Within SevenNet-l3i5 (machine-learned potential), the (100) surface of TlBiSSe in C2/m (7.5 Å film) is found to have an E$_{surf}$ of 0.15 J/m2.

AlGa$_{3}$P$_{4}$ in #215 was studied in PET-MAD-S 1.6 (machine-learned potential), where its max. Γ phonon freq. (computed cell) equals 423.1 cm^-1 and its mixing enthalpy with respect to F-43m AlP and F-43m GaP equals 1.303 meV atom⁻¹.

the Na3As-type trisodium antimonide(0001) surface (film thickness 19.1 Å) was studied in r²SCAN, where its average nearest-neighbor distance ⟨d$_{NN}$⟩ equals 3.099 Å, its vertical distance between the film's topmost and bottommost nuclei equals 17.13 Å and its separation of the closest pair of atoms equals 3.072 Å.

Within MACE-MPA-0 (machine-learned potential), an Al$_{Sn}$ center in SnSi$_{2}$O$_{6}$ in #5 (1 of 4 replaced) is found to have a ΔE$_{sub}$ of -2.76 eV.

Within PBEsol, the (10-10) surface of CaHgSb in P-62m (13.8 Å film) (remark: doubtful) is found to have an electronic DOS in a window of about ±0.2 eV centered on the Fermi energy of 0.276 states/eV per atom.

Within PBE, K$_{4}$Ag$_{2}$AsP in #38 is found to have a conduction-band effective mass of 0.38 m_e.

Within PET-OMat-S (machine-learned potential), ScInGa$_{2}$Al$_{2}$N$_{6}$ in #8 is found to have a bulk modulus B$_{0}$ of 156 GPa.

An atomically thin sheet of GeAsSe in #52 (3-layer-thick film) was studied in PBE+D3(BJ), where its hole effective mass (harmonic mean over directions) equals 1.303 m_e.